Simulation summary

ωB97M-V//ωB97X-D3(BJ) predicts that gaseous Nb(OH) (name: hydroxoniobium) has a Nb 5s share of the orbital emptied by vertical ionization of 49 %, a Nb 4d share of the orbital emptied by vertical ionization of 38 %, a share of the orbital emptied by vertical ionization that lies outside the free atoms' occupied shells of 8 % and a root-mean-square radius of the orbital emptied by vertical ionization of 1.7 Å.